1. ordered Sc₀.₅Al₀.₅N [P3m1, no. 156], Sn-on-Al substitution (site 1 of 2), 1/8 substitution: DFT (PBEsol) (remark: doubtful) net spin moment of the cell 0.483 μB, largest spin moment on one atom 0.055 μB
2. Al2 Ga1 Mg1 Zn1 [I4mm, no. 107], Pb-on-Mg substitution, 1/5 substitution: mBEEF (remark: doubtful: it includes the strain energy of another functional's geometry) substitution energy 0.77 eV